Computed values

PbZrO3 (Pbam), Cr on Pb's site, on the 4g site with 4 O neighbours at a mean 2.50 Å by r²SCAN → local moment on the Cr atom (charge +1, in its PAW sphere) 2.63 μB, local moment on the Cr atom (charge 0, in its PAW sphere) 3.21 μB, local moment on the Cr atom (charge -2, in its PAW sphere) 3.12 μB
B-Nb2O5 (C2/c), interstitial Cr by r²SCAN (remark: a lower state may be missing) → local moment on the Cr atom (charge +5, in its PAW sphere) 1.06 μB, local moment on the Cr atom (charge +4, in its PAW sphere) 1.84 μB, local moment on the Cr atom (charge +3, in its PAW sphere) 2.52 μB, local moment on the Cr atom (charge +2, in its PAW sphere) 2.40 μB, local moment on the Cr atom (charge +1, in its PAW sphere) 2.26 μB